{"compound": "amorphous oxide of In and Zn in the atomic ratio 1:5", "system": "O atom (bonded to 1 In and 3 Zn; 2.85 Å from the defect) at interstitial H (charge -1; as H on metal; nearest metals Zn at 1.6 Å, Zn at 1.9 Å, Zn at 2.4 Å, Zn at 2.4 Å and Zn at 2.9 Å)", "method": "HSE06 on r2SCAN geometries", "remark": "such values missed their lab check; a learned potential made the glass; usually not the lowest form at this charge", "¹⁷O NMR quadrupolar coupling parameter C_Q [MHz]": -2.82}